DFT results

Calculations on the polar Pca2₁ phase of HfO2 with 3.12 cat.% Be and compensating vacancies on 1.56% of O sites (Hf31BeO63 SQS (one configuration), (001) film strained biaxially by 0%, collective polarization reversal, o-t-o path) with LDA (remark: not checked against measurements; the tetragonal structure is distorted) yield a switching barrier of 48.3 meV per formula unit, an energy of the reversed state relative to the start, with the dopants left in place of 4.2 meV per formula unit and a spontaneous polarization (half the charge switched along c) of 53.1 μC/cm².
Calculations on wurtzite AlN with Ca on 8.33% of the cation sites and Ti on 8.33% of the cation sites ((0001) film at +2% biaxial strain, one quasi-random Al40Ca4Ti4N48 cell, uniform polarization reversal through the layered hexagonal structure) with HSE06 on r2SCAN+rVV10 geometries (remark: not checked against measurements) yield a switching barrier of 232.0 meV per formula unit.